Simulation summary

[r2SCAN+rVV10] CsErTe3Zn in Cmcm, no. 63 (remark: 4f levels left out): calculated least direct gap = 1.71 eV [experiment: band gap 2.12 eV (orthorhombic, approximate)]
[HSE06+D3] kyawthuite (BiO4Sb) in C2/c, no. 15: calculated least direct gap = 4.77 eV